First-principles data

formula  space group  system  functional  remark  result
Ruddlesden-Popper Sr5Ti4O13 with 1 La for Sr and 1 Sc for Ti in 2 formula units  -  lowest arrangement found, stress-free, space group P1, the ideal Ruddlesden-Popper cell's axes a ≤ b  r2SCAN+rVV10  not checked against measurements; includes local shifts around the defects  site-averaged Ti polar displacement δ_a 0.008 Å; b component of the average Ti polar displacement 0.014 Å; average c-axis polar displacement of titanium atoms 0.014 Å
amorphous Ga2O3  -  Ga atom (neighbours O at 1.81, 1.85, 1.88 and 1.92 Å; nearest metal Ga at 2.99 Å; 1.99 Å from the defect) at an O vacancy (charge +2; the missing O was bonded to 3 Ga; nearest metals Ga at 2.0 Å, Ga at 2.2 Å, Ga at 2.6 Å, Ga at 3.1 Å and Ga at 3.4 Å)  HSE06 ΔSCF on r2SCAN geometries  not checked against measurements; a learned potential made the glass; without the cell's charged background, about 0.2 eV higher per unit of positive charge  gallium 2p core-level binding energy minus its mean value in the film without defects 0.69 eV
isomerization of cyclic CCCHCHCH(ads) to CHCHCHCC(ads) over Hf/N-terminated HfN (100)  -  -  r2SCAN+rVV10//rev-vdW-DF2  the same calculation in rev-vdW-DF2 missed its lab check; the saddle has no imaginary mode on a rigid slab; the barrier may be too low, as DFT didn't follow the whole path  forward activation barrier from the adsorbed reactant 1.28 eV
m-ZrO2  -  fluorine–calcium complex (F_i–Ca_Zr), charge -3, atom: O with 3 Zr at 1.99 to 2.86 Å, 1 Ca at 2.35 Å, 1 F at 2.39 Å and 1 O at 2.43 Å, 2.3 Å from the defect  DFT-r2SCAN  -  ground-state Bader charge of O -1.28 e; shift in the QTAIM atomic charge of O from its value in the defect-free crystal 0.02 e
amorphous Si3N4 with 4.3 NH2 and 4.3 NH per nm²  -  band of the wag of NH2 bonded to Si (one mode per cell) at the reacting site before the step N-H* + SiMe3(NMe2) → N-SiMe3* + HNMe2, 1.2 nm² cell  rev-vdW-DF2  such values missed their lab check in r2SCAN+rVV10; one small patch, and a learned potential made the glass; less sure, as it couples to atoms that were held  band position (harmonic approximation) 663 cm^-1
gas-phase ligand exchange between MoOF4 and TiCl4 to form MoOClF3 and TiCl3F  -  -  transition-state theory with Eckart tunneling on ωB97M-V//ωB97X-D3(BJ)  not checked against measurements; part of the path wasn't followed, so the barrier may be higher  log10 rate constant (cm3 molecule-1 s-1, 100 °C, high-P limit) -17.5; log10 rate constant (cm3 molecule-1 s-1, 200 °C, high-P limit) -16.8; log10 rate constant (cm3 molecule-1 s-1, 300 °C, high-P limit) -16.4; log10 rate constant (cm3 molecule-1 s-1, 400 °C, high-P limit) -16.1
Ni3Si  No. 221  diffusion of interstitial gold  DFT-r2SCAN  not checked against measurements  3D migration barrier 1.65 eV; solution energy at the highest saddle point, relative to bulk Au 6.55 eV
gaseous Cr(CO)5(NCMe)  -  name: (acetonitrile)pentacarbonylchromium  binary-encounter-Bethe (BEB) theory on G0W0 levels//ωB97X-D3(BJ)  not checked against measurements  ⟨σ_ion v⟩ for Maxwellian electrons at kT_e = 2 eV 1.1e-15 m³/s; ⟨σ_ion v⟩ for Maxwellian electrons at kT_e = 3 eV 6.2e-15 m³/s; ⟨σ_ion v⟩ for Maxwellian electrons at kT_e = 5 eV 3.3e-14 m³/s; ⟨σ_ion v⟩ for Maxwellian electrons at kT_e = 10 eV 1.7e-13 m³/s